According to LDA, ordered CdAl0.5In1.5O4 [R-3m, #166] has a volume per atom of 12.7 Å^3/atom. At the MACE-MPA-0 (machine-learned potential) level, AsIn3Sb2 [Cmc21, #36] shows a volume per atom of 33.8 Å^3/atom.